| Compound | Symmetry | System | Method | Lattice strain Δd/d0 of the (0001) planes [%] |
|---|---|---|---|---|
| BaCO3 | R3m | -1% biaxial strain in the (0001) plane | HSE | 1.594 |